1. Na2Ta4O11 (R-3c): r²SCAN+D4 formation enthalpy -3.03 eV/atom